Computed values

Formula  Symmetry  System  Theory  Result
SnGeO4  I-4  -  MACE-MPA-0 (machine-learned potential)  shear modulus (Hill average) 15.33 GPa; Young's modulus (Hill average) 38.31 GPa; elastic constant C11 54.86 GPa; elastic constant C12 -1.26 GPa; elastic constant C13 20.94 GPa; elastic constant C33 39.05 GPa
CdSiBr6  R-3  -  r²SCAN  shear modulus (Hill average) 14.89 GPa; Young's modulus (Hill average) 38.02 GPa; elastic constant C11 43.01 GPa; elastic constant C12 14.56 GPa; elastic constant C13 20.67 GPa
monoclinic In6AlAs2P5  Cm  -  SevenNet-0 (machine-learned potential)  shear modulus (Hill average) 27.66 GPa; Young's modulus (Hill average) 71.59 GPa; Poisson's ratio (Hill average) 0.294; Vickers hardness (empirical estimate) 4.177 GPa; longitudinal speed of sound in a polycrystal 4.537 km/s; transverse speed of sound in a polycrystal 2.451 km/s
tetragonal LaAsO4  I4_1/amd  lattice parameters set to LaVO4 values  MACE-MPA-0 (machine-learned potential)  shear modulus (Hill average) 35.73 GPa; Young's modulus (Hill average) 95.98 GPa; elastic constant C11 162.9 GPa; elastic constant C12 36.44 GPa; elastic constant C13 77.19 GPa; elastic constant C33 253.8 GPa